Rh₂Ni₂Mg₃In (Fmmm)
functional: LDA
D(E) averaged from about 0.2 eV below to about 0.2 eV above EF: 0.224 states/eV per atom